When tetragonal BeMgZn2Te4 (No. 111) is calculated with r2SCAN0, the energy of mixing from BeZn3Te4 and BeMg3Te4 in the P-43m structure is 12.23 meV/atom.